Calculated properties

crystal; case; method; remark; result
amorphous HfO2/amorphous SiO2 heterostructure; "Hf atom (bonded to 7 O at 2.04 to 2.33 Å; 3.3 Å from the defect's centre; 0.2 Å into the amorphous HfO2 from the interface) at interstitial O (charge 0; 2.2 Å into the amorphous SiO2 from the interface) in a stack"; r²SCAN ΔSCF on HSE06 geometries; "atoms' shifts narrowly missed their lab check; one small model of the interface; the frozen core made Hf's shifts 21% too large in test molecules"; core-level Hf 4f binding-energy shift (relative to the same atom without the defect) 0.13 eV
amorphous HfO2/amorphous Al2O3 heterostructure; "Hf atom (bonded to 6 O at 2.07 to 2.37 Å; 2.5 Å from the defect's centre; 3.5 Å into the amorphous HfO2 from the interface) at an O vacancy (charge -2; spin moment 2 μB; 5.1 Å into the amorphous HfO2 from the interface) in a stack"; HSE06 ΔSCF; "atoms' shifts narrowly missed their lab check; one small model of the interface; the mean of any spin-split line; includes a wider rearrangement of the stack; the frozen core made Hf's shifts 21% too large in test molecules"; core-level Hf 4f binding-energy shift (relative to the mean line inside the amorphous HfO2 without the defect) -1.91 eV